DFT results

[an independent-particle absorption spectrum (r2SCAN, shifted to HSE06's gap)] KInSe2 (I-42d): calculated height of the onset of absorption above the band gap = 0.12 eV, birefringence at 589 nm = 0.144, refractive index at 589 nm = 2.43
[r2SCAN+rVV10] K6MgTe4 (P63mc, No. 186): magnetic moment = 0.00 μB/atom
[r2SCAN] NdRhGe3 (I4mm, No. 107): coherence length without defects in r2SCAN = 1617 nm, London penetration depth without defects in r2SCAN = 57 nm, product of λ and the phonons' mean square energy = 118 meV², logarithmic mean energy of the phonons that couple in r2SCAN = 13.8 meV
[r2SCAN] MgPd2 (Pnma, No. 62): product of λ and the phonons' mean square energy in r2SCAN = 28 meV², logarithmic mean energy of the phonons that couple in r2SCAN = 13.5 meV, thermodynamic critical field at 0 K = 0 mT
[r2SCAN] BaRu2Ge2 (Fddd, No. 70): volume = 21.6 Å³/atom
[Boltzmann equation in PET-MAD, on a structure that the potential relaxed and DFT didn't] lanthanum phosphide (Fm-3m, No. 225), temperature: 300: mean lattice thermal conductivity at 300 K by the Boltzmann equation in a learned potential = 12.56 W/(m K), lattice thermal conductivity in its best direction at 300 K by the Boltzmann equation in a learned potential = 12.56 W/(m K), lattice thermal conductivity in its worst direction at 300 K by the Boltzmann equation in a learned potential = 12.56 W/(m K), ratio of the best direction's lattice thermal conductivity to the worst's at 300 K by the Boltzmann equation in a learned potential = 1.00, mean lattice thermal conductivity with one isotope of each element at 300 K by the Boltzmann equation in a learned potential = 12.56 W/(m K), mean width of the phonons, as a share of their frequency, at 300 K by the Boltzmann equation in a learned potential = 0.95 %
[r2SCAN+U] γ-trititanium pentoxide (remark: the magnetic order is undecided): magnetic moment = 0.25 μB/atom
[r2SCAN] Sr3Au8Sn3 (Pnnm, No. 58): ratio of the second-greatest to the greatest of the three principal plasma energies = 0.66, share of sunlight that a flat surface absorbs = 38 %, transmittance of daylight through a film 10 nm thick = 26 %, plasmonic quality −ε1/ε2 at 633 nm = 0.34, reflectance at 633 nm = 61 %, contrast of the reflectance between polarisations at 633 nm = 8 points